First-principles data

In2 Sn1 Ti5 (I4/mmm), neutral point defect In$_{Ti}$ (next to 4 Sn and 8 Ti), 40-atom cell by r2SCAN meta-GGA → density of electronic states g(E) within roughly 0.4 eV on either side of the Fermi level 0.905 states/eV per atom
Al8 Cu2 Ir1 Ru1 (C222) by r2SCAN meta-GGA → density of electronic states g(E) within roughly 0.4 eV on either side of the Fermi level 0.356 states/eV per atom
Ir3S2 (R32) by GGA-PBEsol → density of electronic states g(E) within roughly 0.4 eV on either side of the Fermi level 0.704 states/eV per atom
In1 Nb15 (Pm-3m), neutral point defect V$_{Nb}$ (site 4 of 4), 32-atom cell by HSE06 hybrid DFT → density of electronic states g(E) within roughly 0.4 eV on either side of the Fermi level 0.880 states/eV per atom
Ir1 Nb1 (P4/mmm), point defect Al$_{Nb}$, 6.25% Al by HSE06 hybrid DFT → density of electronic states g(E) within roughly 0.4 eV on either side of the Fermi level 0.619 states/eV per atom
In1 Mg2 Ni3 (P6$_3$/mmc) by HSE12s → density of electronic states g(E) within roughly 0.4 eV on either side of the Fermi level 0.427 states/eV per atom
W (Im-3m), La substituting for W, 12.5% La by r2SCAN meta-GGA → density of electronic states g(E) within roughly 0.4 eV on either side of the Fermi level 0.571 states/eV per atom
Ag1 Cu1 La2 (Pmn2$_1$), point defect Pt$_{Ag}$, 1 in 8 by HSE06 hybrid DFT → density of electronic states g(E) within roughly 0.4 eV on either side of the Fermi level 0.689 states/eV per atom
Ni3Sb2As2 (P21/c), Ag substituting for Ni (8-fold site), 1 in 12 by GGA-PBEsol → density of electronic states g(E) within roughly 0.4 eV on either side of the Fermi level 0.516 states/eV per atom
Mo1 N2 Nb1 (Pmma), neutral point defect V$_{Mo}$, 32-atom cell by r²SCAN+D3(BJ) → density of electronic states g(E) within roughly 0.4 eV on either side of the Fermi level 0.369 states/eV per atom
3R-tantalum diselenide by vdW-DF2 → density of electronic states g(E) within roughly 0.4 eV on either side of the Fermi level 0.694 states/eV per atom
As1 Cu3 S4 (P-43m), point defect Sn$_{Cu}$, 1 in 12 by r2SCAN meta-GGA → density of electronic states g(E) within roughly 0.4 eV on either side of the Fermi level 0.387 states/eV per atom
Al1 C1 Cr1 Hf1 (P-6m2), point defect Pb$_{Al}$ (next to 6 Al and 6 Cr), 1 in 8 by TASK → density of electronic states g(E) within roughly 0.4 eV on either side of the Fermi level 0.322 states/eV per atom, spin polarisation near the Fermi level 13.66 %, total spin magnetic moment of the cell 17.08 μ_B, largest on-site spin moment 2.674 μ_B
Bi1 Ge1 Te3 (P-1), neutral point defect F$_{i}$, 30-atom cell by DFT-LDA → density of electronic states g(E) within roughly 0.4 eV on either side of the Fermi level 0.454 states/eV per atom
Mg1 Pt1 Si1 (Pnma) by vdW-DF3-opt2 → density of electronic states g(E) within roughly 0.4 eV on either side of the Fermi level 0.305 states/eV per atom
Ga1 O1 Sc3 (P6$_3$/mmc), neutral point defect V$_{O}$, 30-atom cell by HSE06 hybrid DFT → density of electronic states g(E) within roughly 0.4 eV on either side of the Fermi level 0.721 states/eV per atom
Nb4 Pt1 (Fmmm), neutral point defect Nb$_{Pt}$, 35-atom cell by r²SCAN+SOC → density of electronic states g(E) within roughly 0.4 eV on either side of the Fermi level 0.960 states/eV per atom
Ge5Si2C (Cmm2), neutral Ge interstitial, 32-atom cell by GGA-PBEsol → density of electronic states g(E) within roughly 0.4 eV on either side of the Fermi level 0.231 states/eV per atom
Mo3 Se8 V1 (Pmm2), point defect S$_{Se}$ (site 2 of 4), 6.25% S by HSE03 → density of electronic states g(E) within roughly 0.4 eV on either side of the Fermi level 0.269 states/eV per atom
lanthanum titanium trioxide (R-3c), point defect Cl$_{O}$, 1 in 18 by GGA-PBEsol → density of electronic states g(E) within roughly 0.4 eV on either side of the Fermi level 0.528 states/eV per atom
S3 Se7 Sn3 Zr2 (Cm), neutral point defect V$_{S}$ (next to 1 Sn and 2 Zr), 30-atom cell by rVV10 → density of electronic states g(E) within roughly 0.4 eV on either side of the Fermi level 0.230 states/eV per atom
Cu2 Ga1 In3 (P-4m2), point defect Sn$_{In}$ (site 2 of 3), 1 in 12 by r2SCAN meta-GGA → density of electronic states g(E) within roughly 0.4 eV on either side of the Fermi level 0.299 states/eV per atom
Mg1 Pt4 Sc1 Si2 (Amm2), neutral point defect V$_{Si}$ (6-fold site), 24-atom cell by r2SCAN meta-GGA → density of electronic states g(E) within roughly 0.4 eV on either side of the Fermi level 0.369 states/eV per atom
L12 TiRh$_3$, point defect Nb$_{Ti}$, 1 in 8 by r2SCAN meta-GGA → density of electronic states g(E) within roughly 0.4 eV on either side of the Fermi level 0.796 states/eV per atom